Simulation summary

At the r2SCAN meta-GGA level, Sn₂ZnGd (P4/nmm, No. 129) shows a resistivity times mean free path along worst axis of 24.1 ×10⁻¹⁶ Ω m².